Computed values

With r2SCAN+rVV10, we obtain for BiLa$_3$NSe (#11) a formation energy per atom of -1.65 eV per atom.

With r²SCAN, we obtain for NiPd4Au (Pmmm) a formation energy per atom of -0.01 eV per atom.

With r²SCAN, we obtain for Hf3Ir2Si3 (Cmcm) a formation energy per atom of -1.04 eV per atom.

Calculations on SrPt2In (Pmma) with r²SCAN yield a formation energy per atom of -0.77 eV per atom.

Calculations on Pu$_2$MgK$_3$O$_9$ (#8) with r2SCAN+U yield a formation energy per atom of -2.43 eV per atom.

With r²SCAN, we obtain for Fe5AlSi4 (P4/mmm) a formation energy per atom of -0.28 eV per atom.

With r²SCAN, we obtain for Pd7Te4 (P21212) a formation energy per atom of -0.29 eV per atom.

Calculations on Ga$_3$Fe$_4$V (#69) with r²SCAN yield a formation energy per atom of -0.05 eV per atom.

Calculations on Rh$_2$La$_8$C (#12) with r²SCAN yield a formation energy per atom of -0.35 eV per atom.

With r²SCAN, we obtain for IrFe$_5$Ti$_6$ (#65) a formation energy per atom of -0.37 eV per atom.

Calculations on CuLi$_2$H$_3$ (#15) with r²SCAN yield a formation energy per atom of -0.30 eV per atom.

With r2SCAN+U+rVV10, we obtain for K2MoI4Cl2 (C2/m) a formation energy per atom of -1.14 eV per atom.